DFT results

At the r2SCAN+rVV10 on rescaled rev-vdW-DF2 geometries level, substitutional Mg at the Co site 4.3 Å below the Co/Si-terminated CoSi(100) surface (remark: the same calculation in rev-vdW-DF2 missed its lab check on pure metals; the slab may have a lower magnetic state; the clean slab may be magnetic) shows an energy to replace one cobalt atom with magnesium, using solid magnesium and ferromagnetic solid cobalt as reservoirs of 2.31 eV.

At the RPBE on rescaled rev-vdW-DF2 geometries level, the F_Sc defect 2.6 Å beneath the Al/Sc-terminated (111) surface of Al3Sc (structural relaxation displaces fluorine from the site) (remark: the same calculation in rev-vdW-DF2 missed its lab check on pure metals) shows a substitution energy of F for Sc (F referenced to gas-phase HF minus ½ H2, Sc to solid Sc) of 2.12 eV and a segregation energy E_seg with respect to the same type of site at a depth of 4.9 Å (negative if this site is favoured) of -0.45 eV.

At the RPBE on rescaled rev-vdW-DF2 geometries level, substitutional C at the Al site 2.7 Å below the Al-terminated γ-TiAl(110) surface (Miller indices refer to the four-atom cell, C relaxes away from the lattice site) (remark: the same calculation in rev-vdW-DF2 missed its lab check on pure metals; metastable, as a structure with a displaced host atom lies over 1 eV lower) shows a C-on-Al formation energy E_form (chemical potentials: gas-phase CH4 − 2 H2 for C, elemental solid for Al) of 3.22 eV and a segregation energy E_seg with respect to the same type of site at a depth of 5.5 Å (negative if this site is favoured) of -0.16 eV.

According to rev-vdW-DF2, Ir in place of one Ni atom 1.7 Å below the Ni/Si-terminated NiSi(111) surface (axes b < a < c) (remark: this method missed its lab check on pure metals) has an energy to replace one nickel atom with iridium, using solid iridium and ferromagnetic solid nickel as reservoirs of -0.37 eV and a segregation energy E_seg with respect to the same type of site at a depth of 4.0 Å (negative if this site is favoured) of -0.11 eV.

At the BEEF-vdW on rescaled rev-vdW-DF2 geometries level, substitutional Al on one Si site 3.2 Å below the Si-terminated Mo3Si(110) surface (remark: the same calculation in rev-vdW-DF2 missed its lab check on pure metals) shows a ΔE_sub (Al from Al(s), Si to Si(s)) of 0.24 eV.

According to BEEF-vdW on rescaled rev-vdW-DF2 geometries, W in place of one Zr atom 4.3 Å below the Si-terminated ZrSi2(021) surface (axes c < a < b) (remark: the same calculation in rev-vdW-DF2 missed its lab check on pure metals) has a ΔE_sub (W from W(s), Zr to Zr(s)) of 2.25 eV and a segregation energy E_seg with respect to the same type of site at a depth of 4.6 Å (negative if this site is favoured) of -0.04 eV.

At the rev-vdW-DF2 level, Mo(111) with one Mo atom 5.2 Å below the surface replaced by Ge (remark: this method missed its lab check on pure metals) shows a ΔE_sub (Ge from Ge(s), Mo to Mo(s)) of 0.42 eV.

At the BEEF-vdW on rescaled rev-vdW-DF2 geometries level, Cl_Ni in FM Ni(111) (site depth 2.0 Å) (remark: the same calculation in rev-vdW-DF2 missed its lab check on pure metals) shows a substitutional defect formation energy E_f (Cl source: gaseous HCl − ½ H2, Ni sink: ferromagnetic solid Ni) of 3.12 eV and a segregation energy E_seg with respect to the same type of site at a depth of 4.0 Å (negative if this site is favoured) of -0.02 eV.